Calculated properties

r²SCAN+U run on monoclinic silver copper iron fluoride AgCuFeF6 [No. 15] finished: highest spin moment in any atom-centred sphere = 4.05 Bohr magnetons
r²SCAN run on triclinic intermetallic VAg2Au8 [No. 2] finished: highest spin moment in any atom-centred sphere = 2.43 Bohr magnetons
r²SCAN+rVV10 run on monoclinic neptunium tin bromide NpSnBr6 [No. 12] finished: highest spin moment in any atom-centred sphere = 3.00 Bohr magnetons
r²SCAN run on MnZn6 [R-3m] finished: highest spin moment in any atom-centred sphere = 3.66 Bohr magnetons